Crystal; Symmetry; Method; Result
NiTaF6; Fm-3m, cubic; PBEsol+SOC; "density of states within about 0.2 eV of the Fermi level 1.251 states/eV per atom; largest spin moment on one atom 1.170 μB; largest orbital moment on one atom, in size 0.108 μB"
PtAuCuZn; Pmmm, orthorhombic; rMS-RPBEl; "density of states within about 0.2 eV of the Fermi level 0.189 states/eV per atom; mean Fermi velocity 7.627 10⁵ m/s"
ordered Sn1.5Si0.5C3; R3m, rhombohedral; hybrid DFT (HSE06); density of states within about 0.2 eV of the Fermi level 0.074 states/eV per atom
ZrIr2In; Pmmm; DFT (PBEsol); "density of states within about 0.2 eV of the Fermi level 0.285 states/eV per atom; mean Fermi velocity 6.740 10⁵ m/s; shear modulus (Hill average) 82.26 GPa; Young's modulus (Hill average) 217.8 GPa; Drude plasma energy (mean over directions) 4.972 eV; resistivity times mean free path, ρλ (mean over directions) 15.83 10⁻¹⁶ Ω m²"